Calculated properties

Formula, System, Theory, Remark, Initial-state O 1s binding-energy shift (relative to its element's mean in the defect-free film) [eV], Initial-state O 1s binding-energy shift (relative to the same atom without the defect) [eV]
amorphous InGaZnO4 with a low mass density of 5.53 g cm⁻³, "O atom (bonded to 1 In, 1 Ga and 1 Zn; to 2 In, 1 Ga and 1 Zn without the defect; 2.94 Å from the defect) at an O vacancy holding two H (charge +2; as one H on metal and a hydroxyl; the missing O was bonded to 1 In and 2 Ga; nearest metals Ga at 1.7 Å, In at 2.2 Å, Ga at 2.5 Å, Zn at 3.0 Å and Ga at 3.5 Å)", r2SCAN, "not checked against measurements; a learned potential made the glass; without the cell's charged background, about 0.2 eV higher per unit of positive charge; with the core hole its sign may differ", 0.18, -0.15